DFT results

With r2SCAN+rVV10, we obtain for Au4MnSe4 (I-42m, tetragonal) an electronic DOS in a window of about ±0.2 eV centered on the Fermi energy of 0.452 states/eV per atom, a DOS spin polarization near E_F of 31.61 % and a maximum atom-resolved spin moment of 4.284 μ_B.